First-principles data

mBEEF run on YSc2Cu (space group Cmcm), (110) face, 12.7 Å thin film finished: calculated energy gap = 0.00 eV
r²SCAN run on TaAgPdCu (space group P4/nmm) finished: density of states N(E) averaged over approximately E_F ± 0.4 eV = 0.491 states/eV per atom